compound, space group, system, method, remark, net moment [μB per atom], experiment
Fe6Ge4Zr, R-3m, 120-degree spin ordering, WC, -, 0.0, -
S10Sn4V, P-3m1, -, LDA, -, 0.1, -
CoMnSn, Cmcm, -, r²SCAN, -, 1.5, "CoMnSn (Ni2In type, P63/mmc): saturation moment per atom = 0.7 μB"
molybdenum diphosphide (MoP2), Pa-3, -, r²SCAN, -, 0.8, -
MnNi2Ga3, P4/mmm, on the lattice of MnNi2Al3, HSE06, -, 0.0, -
L11 PtCo, R-3m, -, WC, -, 1.1, "PtCo (tetragonal, P4/mmm): saturation moment per atom = 1.18 μB (low temperature)"
GdPd2P2, I4/mmm, on the lattice of GdNi2P2, r²SCAN, -, 1.4, -
MnPd9Ta2, I4/mmm, "uniaxial strain ∥ [100]: +2.4%, transverse dimensions constant", r2SCAN+rVV10, not the ground state, 0.4, -
Co2La2O5, Pbam, -, HSE06, -, 0.7, -
CoNb2, P-3m1, -, rSCAN, -, 0.5, -
Co3CuNi2, C2/m, -, PBEsol, -, 1.0, -
BaCoLaO6Ru, I-4, -, PBEsol, -, 0.6, -
BiMnO3, Pm-3m, -, HSE06, -, 0.8, "BiMnO3 (phase not stated): saturation moment per atom = 0.72 μB (bulk, low temperature, per perovskite unit cell)"
barium vanadium trisulfide (BaVS3), Pm-3m, -, LDA, doubtful, 0.1, -
MnPtS2, R-3m, alternating spin-up and spin-down (11-20) planes, mBEEF, -, 0.0, -
AlCo4Ti3, P4/mmm, -, LDA (VWN), -, 0.2, -
CoGeSm, P4/nmm, -, r²SCAN, -, 2.0, -
Ag2NiO4Pb, P2/m, -, r²SCAN, not the ground state, 0.2, -
Fe3MnNi3Pt, Imm2, "(001) biaxial strain, ε = -0.5%", r²SCAN, -, 1.9, -
Cu9Mn2Sb, P4/mmm, -, PBEsol, -, 0.7, -
BrCl4Cs2IIr, I4mm, -, r²SCAN, -, 0.1, -
FeGe4La2Pd, Amm2, alternating spin-up and spin-down (100) planes, r²SCAN, -, 0.0, -
BiF9Fe2, P321, lattice fixed to that of BiCo2F9, PBEsol, -, 0.8, -
AlBCo4, I422, moments aligned in the same direction, LDA, -, 0.6, -